Simulation summary

SevenNet-0 (machine-learned potential) predicts that monoclinic LaHSe$_2$ (P2$_1$/m) (remark: without LO-TO splitting) has an ω$_{max}$(Γ) of 2367 cm^-1.

GGA-PBEsol gives BeCdSn2As4 (I-4) (remark: without LO-TO splitting) an ω$_{max}$(Γ) of 490 cm^-1.

GGA-PBEsol predicts that CdHgZn6Te8 (P3m1) (remark: without LO-TO splitting) has an ω$_{max}$(Γ) of 198 cm^-1.

SG4 gives tetragonal Al$_2$InGa (P4/mmm) (remark: without LO-TO splitting) an ω$_{max}$(Γ) of 230 cm^-1.

GGA-PBEsol predicts that Ga5PAs4 (I-4m2) (+0.8% biaxial strain in the (001) plane) (remark: without LO-TO splitting) has an ω$_{max}$(Γ) of 345 cm^-1.

HSE gives Fr2KBiH2F4 (I4/mmm) (remark: without LO-TO splitting) an ω$_{max}$(Γ) of 1232 cm^-1.

HSE gives hexagonal NaBrF$_2$ (P6$_3$/mmc) (under 4 GPa pressure) (remark: without LO-TO splitting) an ω$_{max}$(Γ) of 560 cm^-1.

r²SCAN predicts that Cs2PbCl2At2 (I4/mmm) (+1% uniaxial strain along [110]) (remark: without LO-TO splitting) has an ω$_{max}$(Γ) of 110 cm^-1.